Computed values

| Compound | Space group | Theory | Result |
|---|---|---|---|
| K2NaY2(AsO4)3 | I4_1/acd | DD-r2SCANH with spin-orbit coupling | DD-r²SCANH direct–fundamental gap difference E_g,dir − E_g 0.00 eV |
| antifluorite dipotassium oxide | - | DD-r2SCANH | calculated band-gap energy 4.82 eV |